At the r2SCAN+rVV10 level, orthorhombic Y2TiSnO6 [Ima2] shows a ΔEf of -3.19 eV atom⁻¹.
At the DFT (r2SCAN) level, trigonal Ge3WN4 [P-3m1] shows a ΔEf of -0.25 eV atom⁻¹.